Computed values

According to DFT (r2SCAN), a Zn atom (bonded to 4 O; 3.25 Å from the defect) at an O vacancy holding one H (charge +1; as H on metal; the missing O was bonded to 2 In and 1 Ga; nearest metals Ga at 1.8 Å, In at 2.3 Å, In at 2.7 Å, Zn at 3.2 Å and In at 3.5 Å) in InGaZnO4 (amorphous, low density, 4.75 g/cm³) (remark: such values missed their lab check; a learned potential made the glass) has a ⁶⁷Zn quadrupolar coupling constant C_Q of 14.4 MHz and a quadrupolar asymmetry parameter ηQ of 0.57. According to HSE06 on r2SCAN geometries, a Zn atom (bonded to 4 O; 3.49 Å from the defect) at an O vacancy holding two H (charge 0; as two H on metals; the missing O was bonded to 1 In, 1 Ga and 2 Zn; nearest metals Ga at 1.8 Å, Zn at 1.8 Å, Zn at 2.5 Å, In at 2.9 Å and Zn at 3.5 Å) in a-InGaZnO (In:Ga:Zn = 1:3:6) (remark: such values missed their lab check; a learned potential made the glass; includes a lasting rearrangement of the glass) has a ⁶⁷Zn quadrupolar coupling constant C_Q of -16.5 MHz.